Simulation summary

## Ga2Al2P3Sb (space group Pm, #6), selenium dopant on an antimony site, 1 out of 4
SCAN results
remark: doubtful: it includes the strain energy of another functional's geometry
energy of substitution: -0.20 eV

## ThZn4 (space group I4/mmm, #139), magnesium dopant on a zinc site (4-fold site), 1 out of 20
DFT-PBEsol results
energy of substitution: 0.47 eV

## CaGe2O5 (space group P-1), Br substituting for O (site 1 of 5), 1 in 20
hybrid DFT (HSE06) results
remark: doubtful: it includes the strain energy of another functional's geometry
energy of substitution: 5.86 eV

## D022 TaAl3 (space group I4/mmm), Pd substituting for Al (site 2 of 2), 1 in 27
optB86b-vdW results
remark: doubtful: it includes the strain energy of another functional's geometry
energy of substitution: -0.45 eV

## In3GaAl2Sb6 (space group P2), Tl substituting for Al, 1 in 4
rVV10 results
remark: doubtful: it includes the strain energy of another functional's geometry
energy of substitution: 0.77 eV

## ScIn2Al2N5 (space group Imm2), Pb substituting for Al, 1 in 10
DFT (r2SCAN) results
energy of substitution: 5.40 eV

## Pt6AuIn (space group P4/mmm, #123), silver dopant on a platinum site (next to 4 Au and 8 Pt), 1 out of 24
WC results
remark: doubtful: it includes the strain energy of another functional's geometry
energy of substitution: 0.17 eV

## SrZn3Sb3 (space group R-3, #148), lead dopant on an antimony site, 1 out of 12
mBEEF results
remark: doubtful: it includes the strain energy of another functional's geometry
energy of substitution: 0.78 eV

## KNaLaNbO5 (space group P4/nmm, #129), molybdenum dopant on a niobium site, 1 out of 4
MS1 results
remark: doubtful: it includes the strain energy of another functional's geometry
energy of substitution: 3.18 eV

## calcium titanate-type magnesium aluminum oxide, cobalt dopant on a magnesium site, 1 out of 6
DFT (r2SCAN) results
energy of substitution: 3.99 eV

## SrCoGa5 (space group P4/mmm, #123), germanium dopant on a gallium site (12-fold site), 1 out of 20
DFT (r2SCAN) results
energy of substitution: -0.01 eV

## MgP2 (space group Pna21), Se substituting for P (site 2 of 2), 1 in 16
DFT (r2SCAN) results
energy of substitution: 0.70 eV

## β-gallium monosulfide, germanium dopant on a sulfur site, 1 out of 16
r2SCAN+D3(BJ)-ATM results
energy of substitution: 3.60 eV

## LiZrPdIn (space group F-43m, #216), lead dopant on an indium site, 1 out of 8
optB88-vdW results
remark: doubtful: it includes the strain energy of another functional's geometry
energy of substitution: 0.99 eV

## Li2SnGeS4 (space group Cm), Ga substituting for Ge, 1 in 4
MACE-MPA-0 (machine-learned potential) results
energy of substitution: -0.50 eV

## GST-124 (space group R-3m, #166), phosphorus dopant on a tellurium site (next to 3 Ge and 3 Te), 1 out of 16
MACE-MPA-0 (machine-learned potential) results
energy of substitution: 1.00 eV